LiNbFeSn in F-43m, (110) surface, 8.6 Å film by PBEsol+DMFT => largest long-lived d-shell local moment in the paramagnetic state 1.570 Bohr magnetons, largest instantaneous d-electron local moment 2.193 Bohr magnetons, quasiparticle mass renormalisation 2.587
Sr19YAg8Zn4 in Cm by r²SCAN => unit cell dimension a 15.84 Å, lattice parameter b 11.96 Å, lattice constant c 11.97 Å
Sc3TlB in #166, substitutional C on the B site (C_B), 1 in every 7 substituted by r²SCAN => energy of substitution -1.6 eV
Cs2TlMnCl6, (110) film, about 8 Å thick (on the ordered crystal's own axes) by HSEsol => calculated band gap 1.5 eV
Au5Sn in R32, Nb substituting for Au (next to 10 Au and 2 Sn), 1 in 20 by optB86b-vdW (remark: doubtful: it includes the strain energy of another functional's geometry) => energy of substitution 0.2 eV
BaAgSbSe3 in #11, substitutional Mg on the Sb site (Mg_Sb), 1 in every 4 substituted by r2SCAN+SOC => calculated largest energy gap near the Fermi level 1.196 eV, calculated energy of the lowest unoccupied state relative to the highest occupied state 0.000 eV
Ta2BSe2 in #166, ultrathin sheet, 3 ML by r²SCAN => electron work function 5.3 eV
Ca4AlSn3 in I4/mcm by r²SCAN => atomic volume 28 Å3/atom
Hf2Zr2S5Te3 in #6, ultrathin sheet, 2 ML by rVV10 => cleavage energy 0.4 J/m2
Mg8Rh2Au in #2, neutral H in an interstitial position (H_i), 33-atom host supercell, chemical potentials taken from the elemental phases by BEEF-vdW (remark: doubtful: it includes the strain energy of another functional's geometry) => energy of formation 0.1 eV
Sn2Ge3Se2Te3 (11-20) in #160, film 6.3 angstroms in thickness by HISS => calculated band gap 1.1 eV
Pt2CuZn in #123, neutral missing Pt atom (v_Pt), 32-atom host supercell, chemical potentials taken from the elemental phases by GGA-PBEsol => energy of formation 1.7 eV
Mg3Cd2BeS3Te3 in #8 by r²SCAN => E_form -1.0 eV atom⁻¹
Co2Al5 in #194, substitutional Hg on the Al site (Hg_Al) (next to 6 Al and 6 Co), 1 in every 20 substituted by GGA-PBEsol => average DOS within approximately ±0.4 eV of the Fermi level 0.354 states/eV per atom
Mg2SnGeN4 in #31, substitutional Pb on the Sn site (Pb_Sn), 1 in every 4 substituted by PET-OMat-S (machine-learned potential) => energy of substitution 1.8 eV
Mg2Au4CuSn in R-3m by vdW-DF2 (remark: doubtful: it includes the strain energy of another functional's geometry) => E_form -0.2 eV atom⁻¹
In2Ga2Al3N7 in R3m by GGA-PBEsol => C13 88.49 GPa, C33 374.7 GPa, C44 70.48 GPa, polycrystalline Poisson's ratio ν (Hill average) 0.286, Vickers hardness (empirical model) 13.01 GPa
PtNiZn3 in #15 by GGA-PBEsol => calculated band gap 0.0 eV
MgAlSbTe in #8 by GGA-PBEsol => incompressibility 44 GPa
Sr4CuPd3 in Pm by GGA-PBEsol => E_form -0.4 eV atom⁻¹
barium molybdate (BaMoO4) in #11, (0 0 1) slab, film 14.9 angstroms in thickness by GGA-PBEsol => surface energy per unit area 0.3 J/m2
ScPt5Pd2 in #139, neutral missing Sc atom (v_Sc), 32-site supercell by vdW-DF-C09 => average DOS within approximately ±0.4 eV of the Fermi level 0.994 states/eV per atom
CoNi2B in Cmcm by HSE => net magnetic moment μ 0.7 μB/atom
MnFeB2 in #38 by GGA-PBEsol (remark: without LO-TO splitting) => highest Γ-point phonon frequency 772 cm^-1
braggite PdPt3S4, substitutional Bi on the S site (Bi_S), 1 in every 16 substituted by HSE (remark: doubtful: it includes the strain energy of another functional's geometry) => energy of substitution 2.8 eV
Ti4As3 in #220, neutral As on the Ti site (As_Ti), As-rich limit, 28-atom supercell by GGA-PBEsol => energy of formation 0.8 eV
Sc5Ir4In in P4/mmm, (110) surface, 8.8 Å film by vdW-DF2 => electron work function 4.2 eV
CaRh2Al2 (1 0 0) in #129, film 4.3 angstroms in thickness by r²SCAN => surface energy per unit area 1.4 J/m2
CsCa2O6I in R3 by r²SCAN (remark: doubtful) => hole effective mass (harmonic mean over directions) 3.611 m₀
Ca3NiIn3Ge2 (10-10) in #189, film 6.3 angstroms in thickness by SG4 => average DOS within approximately ±0.2 eV of the Fermi level 0.950 states/eV per atom
Mg2CdZn2S5 (1 0 0) in #119, film 5.9 angstroms in thickness by GGA-PBEsol => conduction band minimum below the vacuum level 3.6 eV
YAuAgAl in #216 by PET-OMAD-S (machine-learned potential) => minimum optical phonon frequency ω_min at the Γ point (imaginary modes negative) 75.81 cm^-1